DFT results

rhombohedral SnTi3Y4O14 (R-3m, rhombohedral) by r2SCAN shifted to the HSE06 gap -> ordinary refractive index at 589 nm 2.17, refractive index n in the crystallographic c direction at λ = 589 nm 2.12
monoclinic Nb2Mg2O7 (C2/m, monoclinic) by r²SCAN -> electron eff. mass (3° off the (100) normal) 1.4 mₑ, electron mass 3° off the c-axis 2.5 mₑ, electron effective mass along b 5.3 mₑ